{"compound": "MoCu5", "space_group": "R-3c", "system": "-1.5% biaxial strain in the (0001) plane", "method": "DFT (LDA)", "lattice parameter a [Å]": 4.346, "c [Å]": 25.58, "theoretical density [g/cm^3]": 9.850, "average nearest-neighbor distance [Å]": 2.486, "shortest Cu nearest-neighbour distance [Å]": 2.463, "maximum first-shell bond length around copper [Å]": 2.593}
{"compound": "GaAl2BN4", "space_group": "Amm2", "method": "PBE+D3(BJ)", "lattice parameter a [Å]": 2.982, "b [Å]": 13.47, "c [Å]": 10.55, "theoretical density [g/cm^3]": 2.988, "average nearest-neighbor distance [Å]": 1.676}
{"compound": "Hf4Se3S5", "space_group": "Cm, no. 8", "method": "PBE+D3(BJ)", "lattice parameter a [Å]": 12.61, "b [Å]": 7.284, "c [Å]": 5.923, "theoretical density [g/cm^3]": 6.783, "average nearest-neighbor distance [Å]": 2.562, "lattice parameter β (conventional cell) [degrees]": 90.42}
{"compound": "NiAl3", "space_group": "R-3m", "system": "-0.75% biaxial strain in the (0001) plane", "method": "DFT-PBEsol", "lattice parameter a [Å]": 2.795, "theoretical density [g/cm^3]": 4.121, "average nearest-neighbor distance [Å]": 2.531, "shortest Al nearest-neighbour distance [Å]": 2.443, "maximum first-shell bond length around aluminum [Å]": 2.829, "lattice strain perpendicular to the (0001) planes [%]": 0.538, "measured": "unstrained NiAl3 (Pnma): density 3.957 g/cm³ (X-ray)"}
{"compound": "SnSSe", "system": "ultrathin sheet", "method": "DFT (LDA)", "lattice parameter a [Å]": 3.701, "b [Å]": 6.395, "average nearest-neighbor distance [Å]": 2.599, "thickness between the outermost atoms [Å]": 3.206}
{"compound": "TiVO4", "space_group": "Cm, no. 8", "method": "DFT-PBE", "lattice parameter a [Å]": 12.12, "b [Å]": 3.750, "c [Å]": 6.538, "theoretical density [g/cm^3]": 3.797, "average nearest-neighbor distance [Å]": 1.832, "lattice parameter β (conventional cell) [degrees]": 106.6}
{"compound": "cuprite (Cu2O)", "system": "(111) biaxial strain, ε = +1.2%", "method": "DFT-PBE", "lattice parameter a [Å]": 4.314, "theoretical density [g/cm^3]": 5.925, "average nearest-neighbor distance [Å]": 1.867, "shortest Cu nearest-neighbour distance [Å]": 1.864, "maximum first-shell bond length around copper [Å]": 1.870, "lattice strain perpendicular to the (111) planes [%]": -2.086, "measured": "unstrained Cu2O (cubic, Pn-3m): density 6 g/cm³; unstrained Cu2O (cuprite, Pn-3m): a = 4.27 Å (299 K)"}
{"compound": "Ag5CuSn2", "space_group": "Immm, no. 71", "method": "DFT-PBE", "lattice parameter a [Å]": 3.613, "b [Å]": 4.327, "c [Å]": 20.54, "theoretical density [g/cm^3]": 8.693, "average nearest-neighbor distance [Å]": 2.818, "shortest Sn nearest-neighbour distance [Å]": 3.002}